Computed values

r2SCAN ΔSCF on r2SCAN+rVV10 geometries gives a Cl atom (bonded to Cr; one of 2 alike) of gaseous dichlorodioxochromium (CrO2Cl2) (isolated molecule) a Cl 2p3/2 core ionization energy (vacuum-level reference, calibrated using one measured peak) of 206.48 eV, a Cl 2p3/2 BE shift (reference: Cl attached to H in HCl vapor) of -0.91 eV, an initial-state contribution to the Cl 2p3/2 core-level shift relative to Cl bonded to H in gas-phase HCl of 0.73 eV and a core-hole screening part of the Cl 2p3/2 CLS relative to Cl bonded to H in an isolated HCl molecule of -1.64 eV. CCSD(T)//PBE0-D3(BJ) gives the gas-phase reaction NbF4(NEt2) → NbF4 + NEt2 (remark: not checked against measurements) a bond-breaking enthalpy at 298 K of 313.4 kJ mol⁻¹. r2SCAN+rVV10 predicts that single Hf atom on unsupported graphene with a six-carbon pore, one hexagon in size, whose 6 pore-edge atoms are substituted by O (at its deepest site) (remark: a lower state that displaces an atom of the sheet isn't counted) has an atom-to-midplane distance of the sheet of 0.42 Å, a Bader effective charge of Hf, positive for electron loss of 2.26 e, a m_Hirshfeld(Hf) of 0.00 μ_B, a total magnetic moment of 0 μ_B, a shortest hafnium–oxygen distance of 1.97 Å and a shortest hafnium–carbon distance of 2.08 Å. DFT (r2SCAN) predicts that Mo_W substitutional defect in amorphous W4N (mean over sites) (remark: not checked against measurements; a learned potential made the glass) has a substitutional defect formation energy (bulk Mo and bulk W reservoirs) of -0.13 eV. r2SCAN+rVV10 gives Al-doped antipolar orthorhombic Pbca ZrO2 with 12.5% Al on the cation sites and 3.12% charge-compensating O vacancies on the O sites (stress-free, one quasi-random Zr28Al4O62 cell) an average Bader charge of Al of 2.59 e, an average Bader charge of Zr of 2.68 e and an average Bader charge of O of -1.38 e. ωB97M-V//ωB97X-D3(BJ) gives the gas-phase ion-pair formation e⁻ + MoH4 → MoH3⁺ (rearranged) + H⁻ + e⁻ (remark: not checked against measurements) a 0 K thermochemical limit for the reaction of 9.19 eV. hybrid DFT (HSE06) gives vanadium substituting for Al in Al7BN8 in Cm, monoclinic (an ordered alloy, on the 4b site with 4 N neighbours at a mean 1.90 Å) a d_min(V–N), q = +2 of 1.73 Å, a distance of the V atom from the lattice site, charge +2 of 0.12 Å, a d_min(V–N), q = +1 of 1.86 Å, a distance of the V atom from the lattice site, charge +1 of 0.07 Å, a d_min(V–N), q = 0 of 1.91 Å and a distance of the V atom from the lattice site, charge 0 of 0.08 Å. transition-state theory on r2SCAN+rVV10 gives AsH3 adsorbed on amorphous SiO2 with 4.1 OH/nm² (1.45 nm² cell) (remark: not checked against measurements; one patch of a glass that a learned potential made; the slab has a lower form) an activation energy of non-dissociative desorption at 250 °C (Arrhenius) of 0.30 eV, a log10 of the pre-exponential for desorption of the adsorbed molecule without reaction, in s⁻¹, at 250 °C of 14.6, a log10 of the rate constant for non-dissociative desorption in s⁻¹ at 150 °C of 11.0, a log10 of the rate constant for non-dissociative desorption in s⁻¹ at 250 °C of 11.7, a log10 of the rate constant for non-dissociative desorption in s⁻¹ at 350 °C of 12.2 and a log10 of the rate constant for non-dissociative desorption in s⁻¹ at 450 °C of 12.5. one-shot HSE06 on r2SCAN+rVV10 orbitals and geometries gives a vacuum-separated ZrO2 (011) slab containing 6 cation layers and constructed from the monoclinic structure (space group P21/c) (bare) (remark: not checked against measurements; the k-mesh can miss a band edge) an ionisation potential averaged over the two faces of 7.04 eV, an Eea averaged over the two sides of 1.66 eV and a calculated E_gap (counting any surface states) of 5.38 eV. CCSD(T)//ωB97X-D3(BJ) gives gaseous TeI3 (name: tellurium triiodide) (remark: not checked against measurements; probably a little low, as the bonds to iodine come out too short) an electron affinity at the fixed neutral geometry of 2.89 eV and a vertical photodetachment energy of the anion of 3.86 eV. RPBE//rev-vdW-DF2 gives the reaction Rh(cod)(Cp)* → Rh(cyclo[CH2CH2CHCHCH2CHCHCH])(Cp)* + H* on Rh(111) (cod: 1,5-cyclooctadiene) (remark: this method puts whole depositions too far uphill; a bond is so stretched that an adsorbate may be little more than its pieces) an energy change of the surface reaction, each species adsorbed on its own of -0.27 eV. r2SCAN-D4//PBE0-D3(BJ) predicts that the gas-phase reaction Ru(CO)4(PF3) → Ru(CO)3(PF3) + CO (remark: this method missed its lab check) has a bond-breaking enthalpy at 298 K of 157.6 kJ mol⁻¹.